Simulation summary

AlGaCu<sub>2</sub>S<sub>4</sub> [I-42m] by r2SCAN+D3(BJ)-ATM → static k value 8.8
SnGeSe4 [C2] by r²SCAN → static k value 9.6
Bi<sub>2</sub>Ba<sub>2</sub>S<sub>5</sub> [C2/m] by r²SCAN → static k value 59.8
MgCa<sub>3</sub>C<sub>6</sub> [Pm] by PBEsol → static k value 12.3
Al<sub>3</sub>PAs<sub>2</sub> [P6<sub>3</sub>mc] by PBEsol → static k value 11.3
SnO2 [I-4] by PBEsol → static k value 5.7; vs expt.: SnO2 (P42/mnm): static permittivity 9 (ceramic)
Sr2AuO2Cl [R-3m] by r2SCAN+D3(BJ) → static k value 7.8
SnBa<sub>4</sub>Ge<sub>3</sub>O<sub>12</sub> [P1] by r²SCAN → static k value 12.6